{"formula": "monoclinic La2O6S", "sg": "#15", "case": "holes", "xc": "r²SCAN with spin–orbit coupling", "S (600 K, doping 1e+18 cm⁻³) [uV/K]": 823, "S (600 K, doping 1e+19 cm⁻³) [uV/K]": 624, "S (600 K, doping 1e+20 cm⁻³) [uV/K]": 426, "S (600 K, doping 1e+21 cm⁻³) [uV/K]": 226}
{"formula": "ε-H2Hf", "xc": "r²SCAN with spin–orbit coupling", "remark": "The undoped crystal's own electrons and holes change the coefficient by 10 μV/K or more up to 10²¹ per cm³ at 300 K, up to 10²¹ at 600 K and up to 10²¹ at 900 K, and the second set's often at heavier doping and lower temperature too. Those values, of which some even have their sign reversed, hang on the overlap, and on giving electrons and holes the same relaxation time. r2SCAN can close a real gap. HSE06 gives these bands no gap", "undoped electrical conductivity over relaxation time along the a axis at 300 K [×10¹⁸ per Ω m s]": 250, "undoped electrical conductivity over relaxation time along the a axis at 600 K [×10¹⁸ per Ω m s]": 250, "undoped electrical conductivity over relaxation time along the a axis at 900 K [×10¹⁸ per Ω m s]": 260, "intrinsic electrical conductivity in the c direction divided by the relaxation time at 300 K [×10¹⁸ per Ω m s]": 260, "intrinsic electrical conductivity in the c direction divided by the relaxation time at 600 K [×10¹⁸ per Ω m s]": 260, "intrinsic electrical conductivity in the c direction divided by the relaxation time at 900 K [×10¹⁸ per Ω m s]": 270}